Relaxed structures from a DFT study of these cases:
- an O vacancy with added S near the interface of amorphous SiO2 on amorphous InGaZnO4
- an O vacancy near the interface of amorphous SiO2 on amorphous InGaZnO4

They can include metastable forms and reference structures, such as a clean host or a free molecule. Learned potentials proposed many of the starting structures, and made any amorphous part.

A periodic cell (Ga20In20O149SSi35Zn20, charge +2), relaxed in r2SCAN:
245
Lattice="11 0 0 0 11 0 0 0 26.3236" pbc="T T T"
O 6.898 4.519 0.025
Si 9.336 10.078 0.087
O 7.643 9.949 0.155
O 4.729 10.251 0.167
O 6.731 1.872 0.433
O 9.762 0.539 0.511
O 1.57 7.449 0.53
Zn 8.84 2.141 0.641
O 4.657 3.738 0.601
Zn 0.467 5.773 0.581
Ga 6.301 0.13 0.732
O 2.174 2.482 0.753
O 2.058 10.38 0.832
In 5.429 5.784 0.932
O 9.558 6.002 1.014
O 10.024 9.019 1.143
O 6.643 7.477 1.185
In 8.645 7.574 1.886
Ga 0.951 8.746 1.86
Zn 3.036 3.866 1.97
In 1.9 0.994 2.207
O 9.075 3.224 2.22
O 1.095 4.73 2.202
O 6.096 10.794 2.511
Zn 4.644 9.385 2.645
O 4.335 5.415 2.695
O 2.757 8.459 2.825
Ga 10.724 3.624 2.881
O 0.006 7.499 3.079
O 6.04 2.86 3.193
O 0.752 10.246 3.167
O 3.532 10.936 3.321
O 0.486 2.033 3.365
O 3.18 2.546 3.458
Zn 7.887 2.498 3.51
Zn 3.713 7.003 3.738
O 8.197 8.558 3.676
Ga 5.588 4.531 3.796
O 7.05 5.652 3.937
Zn 0.858 5.929 3.858
Zn 7.438 10.296 3.865
In 5.052 1.217 3.996
Ga 2.286 9.822 4.133
O 8.581 0.837 4.271
O 5.173 8.252 4.263
O 10.401 4.552 4.519
In 10.677 0.616 4.672
In 10.004 8.194 4.772
O 2.447 6.169 4.944
Zn 6.868 7.429 4.871
Ga 2.588 2.229 5.177
O 6.206 10.909 5.292
O 1.775 0.586 5.421
In 8.441 4.964 5.385
O 4.801 4.603 5.46
O 7.333 3.173 5.606
O 2.685 9.031 5.714
O 10.554 9.862 5.785
O 4.292 1.898 5.931
O 8.63 6.986 5.875
Zn 5.056 9.331 5.96
O 0.216 7.042 6.12
O 10.131 1.885 6.333
O 1.906 3.574 6.304
Zn 10.906 3.689 6.322
Ga 3.194 5.003 6.286
In 7.93 1.241 6.369
Ga 1.932 7.531 6.482
Ga 5.673 3.529 6.74
O 6.245 7.965 6.939
In 2.053 10.513 7.248
O 9.479 4.793 7.311
O 3.056 6.42 7.443
Ga 10.015 6.664 7.507
O 6.178 1.855 7.635
Zn 10.048 9.857 7.648
O 4.296 10.165 7.567
O 8.171 10.554 7.564
Ga 4.555 0.988 7.665
O 6.612 4.936 7.679
O 4.043 3.936 7.905
Ga 7.531 8.854 7.904
O 1.601 8.664 8.192
O 2.797 1.276 8.258
Zn 10.395 1.698 8.327
Zn 5.649 6.62 8.333
O 9.233 8.158 8.32
Ga 2.43 3.066 8.432
O 0.349 0.033 8.455
O 8.537 2.243 8.496
Ga 7.992 4.055 8.598
O 0.591 3.272 8.76
O 0.372 6.193 8.786
Ga 6.882 1.456 9.429
In 2.299 6.983 9.384
O 4.372 7.642 9.484
Ga 10.775 4.7 9.64
O 6.861 9.071 9.628
O 5.102 0.706 9.708
In 4.782 9.618 9.747
Zn 4.884 4.15 9.83
O 6.662 3.296 9.933
O 8.942 4.948 9.939
Zn 0.954 9.655 9.932
O 3.177 3.083 10.236
O 6.239 6.067 10.444
O 3.449 5.608 10.59
O 2.845 10.144 10.714
O 10.338 10.352 10.774
O 7.734 0.707 10.93
In 3.153 1.154 10.904
In 8.426 9.543 10.884
O 1.385 8.046 11.075
Ga 7.907 5.895 11.209
O 0.52 5.003 11.319
Ga 4.756 6.754 11.326
O 9.792 2.585 11.364
Zn 2.364 4.286 11.505
Ga 10.586 0.945 11.717
O 8.939 7.351 11.675
In 7.762 2.766 11.781
O 1.276 1.656 11.901
O 4.74 8.535 12.027
O 5.733 2.555 12.346
In 0.155 6.927 12.327
Zn 10.612 3.855 12.602
O 7.623 4.713 12.602
In 2.679 8.978 12.713
O 7.575 9.49 12.821
O 3.606 1.142 13.003
O 4.542 5.738 13.094
O 9.899 0.125 13.284
O 2.401 4.197 13.43
O 2.17 6.9 13.398
Zn 7.891 0.288 13.484
Si 5.099 1.568 13.5
Ga 5.714 9.239 13.511
O 5.922 0.161 13.632
Zn 8.521 7.961 13.607
O 10.425 8.494 13.559
O 10.271 5.523 13.653
O 1.355 10.276 13.69
In 1.887 2.04 13.94
O 8.171 2.137 13.95
In 5.965 4.284 13.891
Si 3.078 5.632 13.902
O 10.812 2.688 14.116
Si 10.816 9.988 14.055
O 6.593 7.706 14.256
O 4.052 9.237 14.51
O 5.088 2.583 14.738
Si 9.409 2.553 14.942
Si 9.928 5.369 15.225
O 9.047 4.049 15.486
O 6.438 5.342 15.538
O 3.388 5.609 15.493
Si 6.829 6.854 15.64
O 10.315 10.099 15.596
O 2.145 2.23 15.905
S 8.958 7.168 15.889
O 0.263 5.36 16.105
Si 3.959 9.771 16.07
O 9.617 1.559 16.184
O 5.354 10.551 16.3
O 2.693 10.723 16.336
Si 9.46 0.008 16.629
O 7.868 10.691 16.553
O 6.26 7.644 16.898
O 4.578 3.804 17.045
Si 3.6 5.065 17.017
Si 2.453 1.173 17.064
O 3.886 8.588 17.167
Si 6.478 0.15 17.283
O 6.325 1.759 17.379
O 2.17 4.718 17.703
Si 0.671 5.31 17.67
Si 5.015 2.548 17.942
Si 4.969 7.624 17.887
O 3.772 1.51 17.953
O 4.311 6.171 17.961
O 1.222 1.109 18.1
O 9.995 10.734 18.112
O 0.651 6.837 18.229
O 10.611 4.422 18.51
O 6.351 10.565 18.787
Si 10.957 0.7 18.995
O 5.58 8.12 19.306
O 10.036 1.982 19.36
O 5.375 3.07 19.435
O 2.596 8.009 19.648
Si 1.143 7.285 19.701
Si 10.34 3.493 19.814
Si 5.749 9.622 19.947
O 0.449 10.948 20.32
O 3.128 3.982 20.444
O 0.12 8.327 20.404
O 4.228 9.954 20.416
O 1.282 5.947 20.587
O 0.668 3.422 20.723
Si 4.709 3.827 20.684
O 9.125 4.076 20.736
O 5.272 5.338 20.88
Si 3.28 8.748 20.931
Si 1.772 4.508 21.117
Si 0.569 9.648 21.255
O 6.634 9.733 21.285
O 4.051 7.611 21.799
O 2.086 9.416 21.783
O 4.958 2.993 22.044
Si 5.024 6.361 22.107
Si 8.82 3.916 22.318
O 6.487 6.922 22.463
O 7.537 2.979 22.567
O 10.69 9.867 22.565
O 1.937 4.66 22.711
Si 6.655 10.325 22.814
O 6.002 0.802 22.902
O 8.899 8.002 22.89
Si 6.091 2.398 23.02
O 10.158 3.368 23.041
O 8.54 5.358 23.083
O 8.228 10.555 23.155
Si 7.859 6.84 23.262
O 4.395 5.508 23.364
Si 9.392 9.475 23.392
Si 2.939 5.005 23.913
O 5.967 9.338 23.874
O 5.772 2.864 24.546
Si 10.582 3.384 24.606
O 2.371 6.291 24.743
O 2.985 3.646 24.814
O 0.749 2.297 24.855
O 7.585 6.899 24.875
O 9.762 9.489 24.963
O 2.846 9.044 25.1
O 3.004 0.874 25.178
O 10.913 4.881 25.196
O 9.149 3.124 25.368
Si 2.26 2.325 25.454
In 8.721 5.229 25.643
In 6.178 8.418 25.649
Si 2.767 7.526 25.713
Si 3.145 10.422 25.935
Si 5.955 3.189 26.114
O 4.32 7.239 26.197

A periodic cell (Ga20In20O149SSi35Zn20), relaxed in r2SCAN:
245
Lattice="11 0 0 0 11 0 0 0 26.3236" pbc="T T T"
O 6.89 4.524 0.017
Si 9.338 10.068 0.083
O 4.761 10.273 0.085
O 7.642 9.949 0.15
O 9.771 0.539 0.434
O 6.734 1.872 0.426
O 1.565 7.46 0.525
Zn 8.852 2.134 0.64
O 4.652 3.735 0.587
Zn 0.464 5.774 0.597
Ga 6.303 0.132 0.736
O 2.177 2.491 0.744
O 2.103 10.41 0.822
In 5.424 5.783 0.946
O 9.559 6.019 1.003
O 10.022 9.024 1.149
O 6.657 7.462 1.167
In 8.654 7.572 1.909
Ga 0.945 8.725 1.897
Zn 3.015 3.874 1.991
In 1.913 0.997 2.212
O 9.057 3.238 2.2
O 1.081 4.73 2.203
O 6.087 10.769 2.501
O 4.324 5.401 2.692
Zn 4.649 9.37 2.714
O 2.739 8.454 2.834
Ga 10.705 3.616 2.877
O 10.977 7.482 3.083
O 0.753 10.242 3.148
O 6.02 2.843 3.174
O 0.456 2.012 3.323
O 3.536 10.928 3.328
O 3.155 2.535 3.453
Zn 7.878 2.495 3.499
O 8.184 8.551 3.679
Ga 5.583 4.513 3.798
Zn 3.69 6.992 3.755
O 7.043 5.635 3.918
Zn 0.822 5.917 3.907
Zn 7.432 10.292 3.882
In 5.056 1.204 4.018
O 8.574 0.834 4.25
Ga 2.271 9.838 4.153
O 5.16 8.217 4.273
O 10.387 4.537 4.511
In 10.662 0.62 4.672
In 9.984 8.188 4.791
O 2.439 6.14 4.937
Zn 6.857 7.41 4.888
Ga 2.586 2.218 5.186
O 6.185 10.889 5.292
O 1.773 0.569 5.399
In 8.426 4.949 5.39
O 4.794 4.593 5.457
O 7.312 3.163 5.582
O 2.678 9.016 5.711
O 10.571 9.853 5.774
O 4.285 1.894 5.926
O 8.618 6.968 5.861
Zn 5.054 9.317 5.984
O 0.214 7.011 6.101
O 10.126 1.885 6.311
O 1.896 3.57 6.286
Zn 10.899 3.675 6.344
Ga 3.186 4.997 6.29
In 7.945 1.25 6.372
Ga 1.913 7.539 6.519
Ga 5.663 3.524 6.749
O 6.243 7.955 6.956
O 9.474 4.785 7.298
In 2.038 10.503 7.256
O 3.041 6.406 7.445
Ga 10.02 6.642 7.507
O 8.183 10.531 7.515
O 6.169 1.847 7.624
O 4.269 10.157 7.581
Ga 4.545 0.976 7.678
O 6.62 4.932 7.664
Zn 10.059 9.846 7.656
O 4.035 3.929 7.9
Ga 7.535 8.849 7.909
O 2.783 1.284 8.22
O 1.588 8.634 8.172
Zn 10.391 1.681 8.333
O 9.236 8.139 8.293
O 0.355 0.024 8.44
Ga 2.421 3.061 8.438
Zn 5.679 6.621 8.374
O 8.521 2.236 8.472
Ga 7.985 4.046 8.609
O 0.581 3.274 8.738
O 0.378 6.175 8.776
Ga 6.87 1.464 9.428
In 2.304 6.978 9.399
O 4.369 7.642 9.488
O 6.863 9.088 9.625
O 5.078 0.716 9.691
Ga 10.779 4.691 9.653
Zn 4.868 4.135 9.848
In 4.778 9.618 9.763
O 6.649 3.309 9.921
O 8.945 4.959 9.924
Zn 0.95 9.665 9.962
O 3.16 3.072 10.231
O 6.266 6.104 10.445
O 3.482 5.585 10.589
O 2.847 10.15 10.722
O 10.316 10.36 10.777
O 7.705 0.708 10.905
In 3.148 1.156 10.93
In 8.393 9.598 10.924
O 1.416 8.031 11.081
Ga 7.923 5.886 11.229
O 0.548 5 11.307
Ga 4.768 6.749 11.341
O 9.768 2.597 11.355
Zn 2.378 4.277 11.525
Ga 10.558 0.956 11.704
O 8.964 7.335 11.683
In 7.74 2.727 11.796
O 1.258 1.66 11.887
O 4.735 8.536 12.027
O 5.711 2.548 12.334
In 0.162 6.921 12.319
Zn 10.619 3.846 12.597
O 7.612 4.69 12.597
In 2.67 8.98 12.726
O 7.587 9.475 12.856
O 3.597 1.155 13.014
O 4.546 5.72 13.096
O 9.914 0.147 13.297
O 2.407 4.183 13.447
O 2.182 6.893 13.411
Si 5.098 1.573 13.509
O 10.507 8.521 13.527
Ga 5.726 9.228 13.515
O 5.903 0.154 13.629
Zn 7.886 0.266 13.564
O 10.277 5.519 13.64
Zn 8.568 7.943 13.603
O 1.391 10.348 13.713
In 1.858 1.979 13.946
In 5.967 4.254 13.913
Si 3.084 5.621 13.903
O 8.172 2.139 13.97
Si 10.846 10.01 14.038
O 10.822 2.684 14.128
O 6.506 7.694 14.277
O 4.031 9.244 14.509
O 5.102 2.554 14.769
Si 9.417 2.564 14.942
Si 9.913 5.398 15.207
O 9.062 4.059 15.492
O 3.39 5.606 15.501
O 6.434 5.327 15.552
Si 6.817 6.847 15.624
O 10.342 10.111 15.59
O 2.124 2.2 15.916
S 8.941 7.177 15.864
O 0.26 5.379 16.089
Si 3.954 9.756 16.066
O 9.619 1.572 16.197
O 5.35 10.539 16.306
O 2.689 10.696 16.374
O 7.875 10.695 16.528
Si 9.472 0.013 16.607
O 6.279 7.604 16.93
Si 3.594 5.062 17.019
Si 2.451 1.157 17.07
O 4.568 3.801 17.069
O 3.897 8.571 17.163
Si 6.485 0.14 17.265
O 6.33 1.747 17.389
Si 0.664 5.32 17.644
O 2.158 4.719 17.703
Si 5.013 2.535 17.936
Si 4.978 7.605 17.881
O 3.773 1.497 17.961
O 4.291 6.165 17.982
O 1.239 1.087 18.139
O 9.986 10.736 18.104
O 0.654 6.844 18.222
O 10.605 4.44 18.504
O 6.379 10.545 18.772
Si 10.945 0.696 18.992
O 5.566 8.11 19.315
O 10.035 1.989 19.35
O 5.38 3.047 19.438
O 2.597 8.037 19.629
Si 1.157 7.289 19.684
Si 10.335 3.502 19.796
Si 5.764 9.614 19.93
O 0.391 10.945 20.339
O 0.132 8.315 20.409
O 4.248 9.969 20.412
O 3.123 3.939 20.453
O 1.325 5.954 20.57
O 0.655 3.439 20.717
Si 4.708 3.807 20.679
O 9.117 4.073 20.725
O 5.246 5.329 20.865
Si 3.289 8.765 20.911
Si 1.776 4.508 21.108
Si 0.568 9.642 21.256
O 6.652 9.732 21.269
O 4.044 7.617 21.783
O 2.098 9.443 21.76
O 4.971 2.985 22.044
Si 5.012 6.361 22.087
Si 8.823 3.912 22.309
O 6.482 6.91 22.429
O 7.548 2.962 22.56
O 10.715 9.823 22.59
O 1.932 4.675 22.702
Si 6.678 10.314 22.8
O 6.019 0.79 22.902
O 8.886 7.99 22.865
Si 6.102 2.388 23.021
O 10.163 3.379 23.034
O 8.528 5.354 23.058
O 8.254 10.55 23.132
Si 7.844 6.831 23.247
O 4.388 5.515 23.35
Si 9.395 9.449 23.392
O 6.006 9.309 23.849
Si 2.931 5.023 23.908
O 5.78 2.859 24.542
Si 10.579 3.401 24.605
O 2.372 6.316 24.728
O 0.749 2.315 24.845
O 2.98 3.664 24.804
O 7.569 6.888 24.854
O 9.739 9.434 24.964
O 3.005 0.894 25.146
O 2.848 9.057 25.091
O 10.917 4.896 25.191
O 9.145 3.138 25.358
Si 2.26 2.34 25.45
In 8.716 5.235 25.655
Si 2.764 7.543 25.715
In 6.179 8.426 25.656
Si 3.163 10.445 25.915
Si 5.955 3.188 26.115
O 4.316 7.246 26.198

A periodic cell (Ga20In20O149SSi35Zn20, charge +1, net moment 1 μB), relaxed in r2SCAN:
245
Lattice="11 0 0 0 11 0 0 0 26.3236" pbc="T T T"
O 6.896 4.525 0.028
Si 9.347 10.079 0.089
O 4.749 10.266 0.131
O 7.65 9.953 0.159
O 6.735 1.875 0.432
O 9.779 0.543 0.475
O 1.573 7.457 0.53
Zn 8.852 2.138 0.635
O 4.656 3.739 0.598
Zn 0.47 5.776 0.59
Ga 6.308 0.134 0.737
O 2.174 2.488 0.751
O 2.084 10.396 0.832
In 5.43 5.788 0.945
O 9.566 6.015 1.014
O 10.032 9.024 1.149
O 6.657 7.472 1.18
In 8.657 7.579 1.9
Ga 0.95 8.741 1.879
Zn 3.031 3.872 1.98
In 1.908 0.998 2.213
O 9.078 3.236 2.204
O 1.095 4.734 2.206
O 6.094 10.786 2.509
O 4.334 5.411 2.699
Zn 4.649 9.382 2.682
O 2.747 8.459 2.832
Ga 10.72 3.623 2.879
O 10.996 7.495 3.086
O 6.037 2.854 3.19
O 0.754 10.25 3.161
O 3.536 10.935 3.331
O 0.488 2.034 3.363
O 3.178 2.544 3.457
Zn 7.89 2.495 3.488
Zn 3.705 7.002 3.749
O 8.193 8.554 3.683
Ga 5.588 4.524 3.801
O 7.048 5.645 3.933
Zn 0.846 5.926 3.879
Zn 7.441 10.297 3.872
In 5.058 1.214 4.011
Ga 2.28 9.83 4.145
O 8.585 0.841 4.256
O 5.166 8.242 4.269
O 10.397 4.549 4.517
In 10.671 0.62 4.673
In 9.996 8.19 4.786
O 2.445 6.159 4.946
Zn 6.863 7.422 4.878
Ga 2.584 2.226 5.178
O 6.206 10.911 5.298
O 1.773 0.581 5.417
In 8.436 4.957 5.387
O 4.799 4.601 5.463
O 7.322 3.173 5.608
O 2.677 9.027 5.717
O 10.557 9.861 5.784
O 4.285 1.899 5.932
O 8.63 6.976 5.882
Zn 5.064 9.333 5.97
O 0.218 7.031 6.119
O 10.125 1.885 6.327
O 1.901 3.572 6.3
Zn 10.901 3.681 6.328
Ga 3.19 5 6.29
In 7.927 1.239 6.36
Ga 1.927 7.535 6.501
Ga 5.671 3.529 6.746
O 6.242 7.963 6.949
O 9.475 4.786 7.312
In 2.046 10.51 7.253
O 3.051 6.414 7.449
Ga 10.011 6.657 7.505
O 6.172 1.853 7.636
O 4.282 10.165 7.577
O 8.174 10.549 7.553
Ga 4.548 0.987 7.668
O 6.611 4.936 7.683
Zn 10.05 9.856 7.652
O 4.038 3.933 7.907
Ga 7.532 8.852 7.904
O 1.599 8.653 8.191
O 2.791 1.279 8.252
Zn 10.391 1.692 8.329
Zn 5.657 6.624 8.346
O 9.234 8.154 8.318
Ga 2.425 3.063 8.437
O 0.352 0.03 8.453
O 8.527 2.236 8.496
Ga 7.99 4.05 8.601
O 0.587 3.272 8.758
O 0.37 6.189 8.786
Ga 6.878 1.459 9.43
In 2.299 6.979 9.392
O 4.369 7.645 9.491
Ga 10.777 4.698 9.645
O 6.859 9.078 9.625
O 5.095 0.712 9.71
In 4.778 9.622 9.742
Zn 4.875 4.144 9.833
O 6.655 3.302 9.932
O 8.942 4.946 9.939
Zn 0.956 9.659 9.942
O 3.17 3.078 10.239
O 6.252 6.085 10.444
O 3.463 5.6 10.593
O 2.848 10.146 10.722
O 10.332 10.354 10.78
O 7.724 0.705 10.93
In 3.155 1.155 10.918
In 8.419 9.555 10.885
O 1.395 8.04 11.082
Ga 7.913 5.895 11.213
O 0.531 5.004 11.316
Ga 4.762 6.757 11.327
O 9.784 2.584 11.362
Zn 2.369 4.285 11.514
Ga 10.581 0.948 11.716
O 8.949 7.348 11.675
In 7.758 2.762 11.78
O 1.273 1.654 11.906
O 4.741 8.533 12.034
O 5.73 2.552 12.345
In 0.157 6.925 12.325
Zn 10.613 3.851 12.599
O 7.62 4.711 12.602
In 2.68 8.975 12.715
O 7.576 9.489 12.82
O 3.606 1.15 13.015
O 4.549 5.737 13.1
O 9.908 0.133 13.294
O 2.409 4.196 13.439
O 2.174 6.898 13.409
Zn 7.892 0.29 13.48
Si 5.103 1.572 13.508
Ga 5.721 9.241 13.511
O 5.92 0.161 13.638
Zn 8.53 7.96 13.601
O 10.438 8.497 13.557
O 10.27 5.525 13.652
O 1.367 10.28 13.701
In 1.882 2.035 13.947
In 5.97 4.277 13.898
Si 3.085 5.632 13.906
O 8.175 2.143 13.952
O 10.819 2.692 14.124
Si 10.825 9.99 14.053
O 6.591 7.71 14.265
O 4.055 9.236 14.515
O 5.101 2.578 14.752
Si 9.414 2.556 14.941
Si 9.928 5.375 15.221
O 9.055 4.051 15.493
O 6.439 5.343 15.543
O 3.393 5.61 15.5
Si 6.835 6.854 15.64
O 10.325 10.098 15.599
O 2.142 2.228 15.912
S 8.961 7.168 15.897
O 0.268 5.364 16.101
Si 3.962 9.77 16.071
O 9.617 1.561 16.188
O 5.357 10.551 16.308
O 2.697 10.72 16.346
Si 9.467 0.009 16.625
O 7.874 10.689 16.559
O 6.268 7.639 16.906
Si 3.604 5.067 17.021
Si 2.458 1.173 17.064
O 4.581 3.807 17.059
O 3.892 8.59 17.172
Si 6.484 0.149 17.283
O 6.333 1.758 17.386
O 2.173 4.724 17.709
Si 0.674 5.313 17.663
Si 5.018 2.546 17.943
Si 4.976 7.624 17.887
O 3.778 1.507 17.957
O 4.312 6.174 17.969
O 1.235 1.103 18.115
O 10.001 10.735 18.111
O 0.652 6.84 18.228
O 10.616 4.425 18.509
O 6.358 10.566 18.79
Si 10.962 0.698 18.995
O 5.581 8.121 19.311
O 10.043 1.982 19.36
O 5.381 3.061 19.44
O 2.596 8.018 19.643
Si 1.147 7.287 19.696
Si 10.345 3.494 19.81
Si 5.755 9.622 19.947
O 0.441 10.945 20.327
O 3.132 3.973 20.45
O 0.124 8.323 20.407
O 4.235 9.957 20.42
O 1.295 5.949 20.581
O 0.671 3.427 20.722
Si 4.714 3.82 20.687
O 9.127 4.073 20.73
O 5.273 5.333 20.88
Si 3.284 8.75 20.927
Si 1.778 4.51 21.117
Si 0.571 9.645 21.259
O 6.642 9.737 21.285
O 4.05 7.608 21.793
O 2.091 9.418 21.781
O 4.966 2.989 22.047
Si 5.025 6.36 22.104
Si 8.825 3.917 22.315
O 6.487 6.923 22.454
O 7.545 2.975 22.562
O 10.7 9.855 22.575
O 1.939 4.671 22.71
Si 6.668 10.324 22.816
O 6.013 0.8 22.91
O 8.896 8.001 22.88
Si 6.1 2.398 23.025
O 10.166 3.378 23.037
O 8.538 5.361 23.065
O 8.241 10.556 23.151
Si 7.858 6.838 23.258
O 4.397 5.509 23.362
Si 9.396 9.467 23.397
Si 2.94 5.015 23.916
O 5.987 9.327 23.869
O 5.78 2.869 24.547
Si 10.582 3.398 24.606
O 2.379 6.307 24.738
O 2.984 3.656 24.813
O 0.749 2.309 24.851
O 7.585 6.894 24.868
O 9.757 9.464 24.967
O 2.851 9.053 25.099
O 3.006 0.886 25.166
O 10.92 4.891 25.197
O 9.145 3.137 25.357
Si 2.259 2.334 25.455
In 8.723 5.234 25.66
Si 2.771 7.537 25.718
In 6.187 8.424 25.658
Si 3.158 10.436 25.929
Si 5.958 3.192 26.119
O 4.324 7.246 26.201

A periodic cell (Ga20In20O149SSi35Zn20), relaxed in HSE06:
245
Lattice="11 0 0 0 11 0 0 0 26.3236" pbc="T T T"
O 6.883 4.538 0.014
O 4.771 10.304 0.026
Si 9.326 10.068 0.07
O 7.634 9.951 0.156
O 9.759 0.541 0.389
O 6.725 1.883 0.429
O 1.57 7.483 0.53
Zn 8.854 2.14 0.605
O 4.654 3.751 0.573
Zn 0.444 5.802 0.6
Ga 6.291 0.139 0.723
O 2.184 2.49 0.736
O 2.144 10.438 0.824
In 5.407 5.789 0.931
O 9.538 6.049 0.999
O 6.656 7.451 1.126
O 10.011 9.039 1.147
In 8.631 7.608 1.873
Ga 0.953 8.725 1.915
Zn 3.008 3.871 1.991
In 1.92 1.002 2.21
O 9.064 3.224 2.184
O 1.062 4.73 2.197
O 6.066 10.768 2.484
O 4.333 5.405 2.687
Zn 4.633 9.383 2.75
Ga 10.701 3.607 2.871
O 2.741 8.465 2.85
O 10.991 7.491 3.088
O 0.761 10.251 3.128
O 6.002 2.835 3.202
O 0.445 1.999 3.305
O 3.525 10.938 3.358
O 3.131 2.532 3.452
Zn 7.867 2.5 3.474
O 8.18 8.557 3.65
Ga 5.566 4.508 3.81
Zn 3.68 6.992 3.767
O 7.028 5.612 3.929
Zn 0.816 5.91 3.903
Zn 7.43 10.308 3.863
In 5.047 1.2 4.03
O 8.563 0.852 4.249
Ga 2.252 9.851 4.166
O 5.155 8.213 4.292
O 10.374 4.527 4.503
In 10.647 0.63 4.661
In 9.967 8.175 4.771
O 2.428 6.138 4.946
Zn 6.859 7.402 4.86
Ga 2.57 2.206 5.186
O 6.183 10.893 5.277
O 1.744 0.565 5.402
In 8.429 4.951 5.38
O 4.774 4.582 5.468
O 7.309 3.183 5.602
O 2.639 9.021 5.72
O 10.53 9.854 5.72
O 8.606 6.964 5.824
O 4.263 1.877 5.913
Zn 5.08 9.322 5.999
O 0.199 7.03 6.105
O 10.114 1.882 6.307
O 1.882 3.566 6.27
Zn 10.886 3.672 6.342
Ga 3.164 4.988 6.298
In 7.939 1.27 6.366
Ga 1.898 7.539 6.529
Ga 5.664 3.545 6.76
O 6.256 7.974 6.988
O 9.464 4.805 7.292
In 2.024 10.501 7.261
O 3.003 6.392 7.455
Ga 10.022 6.647 7.509
O 8.181 10.55 7.492
O 6.144 1.858 7.613
Zn 10.05 9.849 7.604
O 4.26 10.167 7.577
Ga 4.521 0.988 7.663
O 6.601 4.933 7.694
O 4.008 3.911 7.903
Ga 7.541 8.881 7.923
O 2.759 1.28 8.19
O 1.597 8.639 8.186
Zn 10.374 1.676 8.335
O 9.231 8.147 8.261
O 0.333 0.006 8.435
Zn 5.715 6.65 8.41
O 8.499 2.25 8.46
Ga 2.404 3.042 8.453
Ga 7.976 4.052 8.614
O 0.569 3.279 8.739
O 0.374 6.187 8.786
Ga 6.832 1.493 9.411
In 2.308 6.988 9.404
O 4.365 7.661 9.506
O 6.864 9.137 9.633
O 5.05 0.729 9.681
Ga 10.783 4.703 9.653
In 4.761 9.638 9.736
Zn 4.841 4.112 9.836
O 6.634 3.32 9.93
O 8.951 4.939 9.928
Zn 0.935 9.666 9.981
O 3.133 3.048 10.245
O 6.296 6.154 10.454
O 3.504 5.585 10.582
O 2.856 10.159 10.739
O 10.31 10.382 10.818
O 7.677 0.738 10.866
In 8.365 9.692 10.937
In 3.157 1.152 10.992
O 1.418 8.019 11.093
Ga 7.939 5.875 11.235
O 0.541 4.998 11.316
Ga 4.783 6.757 11.339
O 9.769 2.56 11.405
Zn 2.376 4.3 11.522
O 8.986 7.303 11.705
Ga 10.587 0.947 11.789
In 7.743 2.697 11.804
O 1.282 1.648 11.956
O 4.733 8.525 12.055
O 5.731 2.531 12.349
In 0.151 6.923 12.328
Zn 10.591 3.853 12.608
O 7.616 4.66 12.583
In 2.684 8.948 12.737
O 7.593 9.498 12.86
O 3.614 1.183 13.06
O 4.569 5.718 13.099
O 9.938 0.12 13.362
O 2.442 4.191 13.449
O 2.204 6.883 13.412
Si 5.126 1.579 13.536
Ga 5.737 9.226 13.525
Zn 8.566 7.939 13.593
O 10.499 8.491 13.568
O 5.917 0.157 13.667
Zn 7.905 0.245 13.697
O 10.287 5.517 13.662
O 1.408 10.266 13.727
In 5.993 4.263 13.911
Si 3.114 5.626 13.91
In 1.899 2.066 13.983
O 8.21 2.129 13.997
O 10.848 2.696 14.143
Si 10.87 9.968 14.08
O 6.557 7.71 14.293
O 4.064 9.239 14.53
O 5.146 2.576 14.778
Si 9.453 2.561 14.963
Si 9.932 5.396 15.229
O 9.097 4.05 15.521
O 6.463 5.336 15.539
O 3.414 5.603 15.506
Si 6.856 6.847 15.634
O 10.374 10.082 15.635
S 8.966 7.163 15.901
O 2.124 2.18 15.956
O 0.283 5.392 16.101
Si 3.987 9.752 16.08
O 9.673 1.56 16.207
O 5.377 10.541 16.329
O 2.723 10.688 16.392
O 7.9 10.726 16.516
Si 9.504 0.009 16.626
O 6.312 7.6 16.936
Si 3.616 5.071 17.026
Si 2.468 1.135 17.099
O 4.57 3.797 17.083
O 3.933 8.568 17.173
Si 6.512 0.15 17.277
O 6.34 1.751 17.413
O 2.178 4.753 17.712
Si 0.682 5.343 17.654
Si 5.014 7.604 17.885
O 3.788 1.494 17.982
Si 5.019 2.536 17.953
O 4.329 6.166 17.98
O 9.986 10.739 18.131
O 1.267 1.032 18.174
O 0.663 6.865 18.232
O 10.626 4.46 18.509
O 6.431 10.54 18.774
Si 10.954 0.691 19.015
O 10.067 2.005 19.335
O 5.602 8.113 19.315
O 5.379 3.055 19.45
O 2.611 8.057 19.625
Si 1.178 7.305 19.689
Si 10.348 3.515 19.791
Si 5.798 9.615 19.926
O 0.159 8.324 20.425
O 4.282 9.975 20.394
O 0.358 10.957 20.382
O 3.123 3.922 20.486
O 1.36 5.966 20.561
O 0.654 3.463 20.726
Si 4.708 3.806 20.694
O 9.117 4.068 20.708
O 5.232 5.331 20.87
Si 3.312 8.785 20.897
Si 1.781 4.521 21.118
Si 0.589 9.648 21.275
O 6.678 9.741 21.264
O 2.13 9.481 21.743
O 4.053 7.634 21.773
O 4.991 2.984 22.051
Si 5.006 6.371 22.083
Si 8.827 3.923 22.292
O 6.475 6.91 22.425
O 7.562 2.97 22.555
O 10.762 9.787 22.63
O 1.918 4.706 22.709
O 8.883 7.995 22.841
Si 6.719 10.325 22.79
O 6.055 0.794 22.904
Si 6.124 2.391 23.023
O 10.165 3.401 23.025
O 8.53 5.367 23.016
O 8.298 10.56 23.096
Si 7.847 6.834 23.223
O 4.37 5.537 23.344
Si 9.409 9.439 23.384
O 6.064 9.318 23.841
Si 2.92 5.045 23.911
O 5.798 2.861 24.54
Si 10.571 3.439 24.595
O 2.37 6.334 24.74
O 2.97 3.683 24.8
O 7.579 6.884 24.829
O 0.737 2.355 24.852
O 9.709 9.408 24.962
O 2.983 0.911 25.119
O 2.841 9.075 25.087
O 10.894 4.93 25.184
O 9.138 3.176 25.344
Si 2.251 2.356 25.442
In 6.187 8.429 25.636
In 8.705 5.256 25.66
Si 2.763 7.567 25.716
Si 3.168 10.47 25.894
Si 5.958 3.199 26.11
O 4.314 7.265 26.192
